{"formula": "first transition state in the aqueous oxidation of the Si-H bond of Si-H at a corner of a ten-atom cage cut from silicon and capped with H, as on a (111) face (a cluster model of silicon) by ClO⁻", "case": "3 further explicit waters, etchant at 1 mol/L, multistep oxidation; at this point: Si-O forms", "xc": "B3LYP-D4/C-PCM", "Si–H_LG distance (LG: leaving group) [Å]": 1.487, "magnitude of the imaginary frequency ν‡ [cm⁻¹]": 74, "internuclear distance of the nascent Si–O bond [Å]": 2.490, "attack angle relative to the bond to the leaving group [deg]": 77}
{"formula": "the product complex of the gas-phase ligand exchange MoH2(EtCp)2 + SiH2Cl2 → MoH(EtCp)2Cl + SiH3Cl", "case": "singlet", "xc": "ωB97X-D3(BJ)", "distance between the Si and H atoms that become bonded in the reaction [Å]": 1.47, "Mayer bond order for the silicon–hydrogen bond established in the course of the reaction": 0.93}
{"formula": "gas-phase oxidative addition of SiHCl₃ to RhCl(CO)₂ to form RhH(SiCl₃)Cl(CO)₂", "xc": "ωB97X-D3(BJ)", "Si–H distance in the product (broken bond) [Å]": 2.02, "residual Si···H Mayer bond order in the product after cleavage of that bond": 0.21, "new Rh–Si bond length in the product [Å]": 2.26, "Mayer bond order (MBO) of the newly formed Rh–Si bond in the product": 1.02, "new Rh–H bond length in the product [Å]": 1.56, "Mayer bond order (MBO) of the newly formed Rh–H bond in the product": 0.75}
{"formula": "transition state in the aqueous oxidation of the Si-H bond of Si-H at a corner of a ten-atom cage cut from silicon and capped with H, as on a (111) face (a cluster model of silicon) by peracetic acid with HF", "case": "3 further explicit waters, etchant at 1 mol/L, its parts already together, one-step oxidation; at this point: Si-O forms, H-O forms, Si-H breaks, O-O breaks and 2 H transfers", "xc": "B3LYP-D4/C-PCM", "Si–H_LG distance (LG: leaving group) [Å]": 1.558, "magnitude of the imaginary frequency ν‡ [cm⁻¹]": 580, "internuclear distance of the nascent Si–O bond [Å]": 1.887, "attack angle relative to the bond to the leaving group [deg]": 60}
{"formula": "intermediate in the aqueous oxidation of the Si-H bond of Si(SiH3)3-H (a cluster model of silicon) by HO2⁻", "case": "no further explicit waters, etchant at 1 mol/L, multistep oxidation; at this point: adduct", "xc": "B3LYP-D4/C-PCM", "Si–H_LG distance (LG: leaving group) [Å]": 1.503, "new Si–O bond length [Å]": 1.859, "∠(new bond, bond to LG) [deg]": 91}
{"formula": "intermediate in the aqueous cleavage of the Si-H bond of SiH3-H by HF2⁻ with NH4⁺", "case": "3 further explicit waters, etchant at 1 mol/L, its parts already together, associative path; at this point: adduct", "xc": "B3LYP-D4/C-PCM", "Si–H_LG distance (LG: leaving group) [Å]": 1.490, "new Si–F bond length [Å]": 1.915, "∠(new bond, bond to LG) [deg]": 86}
{"formula": "intermediate in the aqueous oxidation of the Si-H bond of Si(SiH3)2F-H (a cluster model of silicon) by peracetic acid with HF", "case": "3 further explicit waters, etchant at 1 mol/L, its parts already together, multistep oxidation; at this point: adduct", "xc": "B3LYP-D4/C-PCM", "Si–H_LG distance (LG: leaving group) [Å]": 1.488, "new Si–O bond length [Å]": 2.002, "∠(new bond, bond to LG) [deg]": 79}
{"formula": "second intermediate in the aqueous cleavage of the Si-H bond of SiH2(CH3)-H (a cluster model of hydrogen-rich SiC or SiCO) by OH⁻", "case": "3 further explicit waters, etchant at 1 mol/L, associative path; at this point: with the bond broken and a new group on the center", "xc": "B3LYP-D4/C-PCM", "Si–H_LG distance (LG: leaving group) [Å]": 3.496, "new Si–O bond length [Å]": 1.652, "∠(new bond, bond to LG) [deg]": 38}
{"formula": "first transition state in the aqueous oxidation of the Si-H bond of Si(SiH3)2(OH)-H (a cluster model of silicon) by H2SO5", "case": "3 further explicit waters, etchant at 1 mol/L, its parts already together, multistep oxidation; at this point: Si-O forms and 2 H transfers", "xc": "B3LYP-D4/C-PCM", "Si–H_LG distance (LG: leaving group) [Å]": 1.479, "magnitude of the imaginary frequency ν‡ [cm⁻¹]": 36, "internuclear distance of the nascent Si–O bond [Å]": 3.214, "attack angle relative to the bond to the leaving group [deg]": 78}
{"formula": "intermediate in the aqueous cleavage of the Si-H bond of Si-H on the dimer of a nine-atom cage cut from Si(100) and capped with H (a cluster model of silicon) by F⁻ with NH4⁺", "case": "3 further explicit waters, etchant at 1 mol/L, its parts already together, associative path; at this point: adduct", "xc": "B3LYP-D4/C-PCM", "Si–H_LG distance (LG: leaving group) [Å]": 1.491, "new Si–F bond length [Å]": 1.978, "∠(new bond, bond to LG) [deg]": 85}
{"formula": "intermediate in the aqueous cleavage of the Si-H bond of SiH2(CH3)-H (a cluster model of hydrogen-rich SiC or SiCO) by HF2⁻", "case": "3 further explicit waters, etchant at 1 mol/L, associative path; at this point: adduct", "xc": "B3LYP-D4/C-PCM", "Si–H_LG distance (LG: leaving group) [Å]": 1.579, "new Si–F bond length [Å]": 1.948, "∠(new bond, bond to LG) [deg]": 175}
{"formula": "intermediate in the aqueous oxidation of the Si-H bond of Si(GeH3)3-H (a cluster model of SiGe) by H2O2 with F⁻", "case": "3 further explicit waters, etchant at 1 mol/L, its parts already together, multistep oxidation; at this point: adduct", "xc": "B3LYP-D4/C-PCM", "Si–H_LG distance (LG: leaving group) [Å]": 1.487, "new Si–F bond length [Å]": 1.877, "∠(new bond, bond to LG) [deg]": 87}
{"formula": "first transition state in the aqueous oxidation of the Si-H bond of Si(SiH3)(PH2)(OH)-H (a cluster model of silicon with phosphorus) by peracetic acid", "case": "3 further explicit waters, etchant at 1 mol/L, multistep oxidation; at this point: Si-O forms and H transfer", "xc": "B3LYP-D4/C-PCM", "Si–H_LG distance (LG: leaving group) [Å]": 1.488, "magnitude of the imaginary frequency ν‡ [cm⁻¹]": 380, "internuclear distance of the nascent Si–O bond [Å]": 2.157, "attack angle relative to the bond to the leaving group [deg]": 75}
{"formula": "homogeneous gas reaction in which IrH₂F₄ and SiH₄ swap ligands to yield IrH₃F₃ and SiH₃F", "xc": "ωB97X-D3(BJ)", "R_Si–H (reacting bond in reactant 2) [Å]": 1.48, "Mayer bond order of the reacting Si-H bond in the second reactant": 0.96, "Hirshfeld charge of the silicon atom in the second reactant [e]": 0.29}
{"formula": "an intermediate of the gas-phase insertion SiHCl3 + GeH2 → GeH3SiCl3", "case": "singlet, with both the old and the new bonds, off the path", "xc": "ωB97X-D3(BJ)", "scissile Si–H bond distance [Å]": 1.88, "Si-H Mayer bond order (bond broken by the reaction)": 0.30, "distance between the Si and Ge atoms that become bonded in the reaction [Å]": 2.44, "Mayer bond order for the silicon–germanium bond established in the course of the reaction": 0.69, "distance between the Ge and H atoms that become bonded in the reaction [Å]": 1.63, "Mayer bond order for the germanium–hydrogen bond established in the course of the reaction": 0.65}
{"formula": "transition state of the gas-phase silylation NbH3Cp2 + Si2H6 → NbH2(SiH3)Cp2 + SiH4", "case": "singlet PES", "xc": "ωB97X-D3(BJ)", "distance between the Si and H atoms of the bond being made [Å]": 1.83, "Mayer bond index for the forming Si-H bond": 0.26}
{"formula": "the third transition state in the aqueous cleavage of the Si-H bond of Si(SiH3)F2-H (a cluster model of silicon) by HF2⁻ with NH4⁺", "case": "3 further explicit waters, etchant at 1 mol/L, its parts already together, associative path; at this point: Si-H breaks and H transfer", "xc": "B3LYP-D4/C-PCM", "Si–H_LG distance (LG: leaving group) [Å]": 1.675, "magnitude of the imaginary frequency ν‡ [cm⁻¹]": 882}
{"formula": "the first transition state in the aqueous cleavage of the Si-H bond of SiH-H on an edge of a ten-atom cage cut from silicon and capped with H, as on a (100) face (a cluster model of silicon) by HF2⁻ with NH4⁺", "case": "3 further explicit waters, etchant at 1 mol/L, its parts already together, associative path; at this point: Si-F forms and 2 H transfers", "xc": "B3LYP-D4/C-PCM", "Si–H_LG distance (LG: leaving group) [Å]": 1.485, "magnitude of the imaginary frequency ν‡ [cm⁻¹]": 167, "internuclear distance of the nascent Si–F bond [Å]": 2.166, "attack angle relative to the bond to the leaving group [deg]": 82}
{"formula": "first transition state in the aqueous oxidation of the Si-H bond of SiF3-H by H2O2 with HF", "case": "3 further explicit waters, etchant at 1 mol/L, its parts already together, multistep oxidation; at this point: Si-O forms and H transfer", "xc": "B3LYP-D4/C-PCM", "Si–H_LG distance (LG: leaving group) [Å]": 1.456, "magnitude of the imaginary frequency ν‡ [cm⁻¹]": 93, "internuclear distance of the nascent Si–O bond [Å]": 2.105, "attack angle relative to the bond to the leaving group [deg]": 82}
{"formula": "the reactant complex of the gas-phase oxidative addition RhCl(CO) + SiHCl3 → RhH(SiCl3)Cl(CO)", "case": "triplet", "xc": "ωB97X-D3(BJ)", "scissile Si–H bond distance [Å]": 1.46, "Si-H Mayer bond order (bond broken by the reaction)": 0.95, "distance between the Rh and Si atoms that become bonded in the reaction [Å]": 3.19, "Mayer bond order for the rhodium–silicon bond established in the course of the reaction": 0.04, "distance between the Rh and H atoms that become bonded in the reaction [Å]": 3.75, "Mayer bond order for the rhodium–hydrogen bond established in the course of the reaction": 0.00}
{"formula": "third transition state in the aqueous cleavage of the Si-H bond of Si(SiH3)F2-H (a cluster model of silicon) by OH⁻ with N(CH3)4⁺", "case": "3 further explicit waters, etchant at 1 mol/L, its parts already together, associative path; at this point: 2 H transfers", "xc": "B3LYP-D4/C-PCM", "Si–H_LG distance (LG: leaving group) [Å]": 5.231, "magnitude of the imaginary frequency ν‡ [cm⁻¹]": 1186}
{"formula": "transition state for gas-phase ligand exchange between SiH₂I₂ and TiCl₄ to give SiHClI₂ and TiHCl₃", "case": "singlet PES", "xc": "ωB97X-D3(BJ)", "breaking silicon–hydrogen bond distance [Å]": 1.59, "Mayer bond order for the Si-H bond being cleaved": 0.47, "breaking titanium–chlorine bond distance [Å]": 2.38, "Mayer bond order for the Ti-Cl bond being cleaved": 0.67, "distance between the Si and Cl atoms of the bond being made [Å]": 2.30, "Mayer bond index for the forming Si-Cl bond": 0.66}
{"formula": "the intermediate in the aqueous cleavage of the Si-H bond of Si-H on the dimer of a nine-atom cage cut from Si(100) and capped with H (a cluster model of silicon) by NH2O⁻", "case": "3 further explicit waters, etchant at 1 mol/L, associative path; at this point: adduct", "xc": "B3LYP-D4/C-PCM", "Si–H_LG distance (LG: leaving group) [Å]": 1.502, "new Si–O bond length [Å]": 1.926, "∠(new bond, bond to LG) [deg]": 87}
{"formula": "first transition state in the aqueous oxidation of the Si-H bond of Si(OSiH3)(SiH3)2-H (a cluster model of silicon's native oxide) by H2O2 with NH3", "case": "3 further explicit waters, etchant at 1 mol/L, its parts already together, multistep oxidation; at this point: Si-O forms and H transfer", "xc": "B3LYP-D4/C-PCM", "Si–H_LG distance (LG: leaving group) [Å]": 1.483, "magnitude of the imaginary frequency ν‡ [cm⁻¹]": 728, "internuclear distance of the nascent Si–O bond [Å]": 2.579, "attack angle relative to the bond to the leaving group [deg]": 70}